DFT results

When the reaction Ru(chd)(CO)3 → Ru(CO)3* + chd* (Ru(chd)(CO)3 = tricarbonyl(1,3-cyclohexadiene)ruthenium) on clean Mo(110) (1.12 nm² slab cell, gas phase at 10 Pa) is calculated with transition-state theory on optB88-vdW//r2SCAN+rVV10 (remark: r2SCAN+rVV10 missed its lab check on sticking probabilities; from a constrained structure, not a true saddle; with estimated vibrations), the Arrhenius parameter Ea for the rate constant from the adsorbed state at 250 °C is 0.95 eV, the log k (base 10, k in s⁻¹) for the surface reaction from the adsorbed state at 250 °C is 4.0, the base-10 logarithm of the reverse rate coefficient in s⁻¹ at 250 °C is -0.4 and the log10 of the probability of reaction per gas-surface collision at 250 °C is 0.0.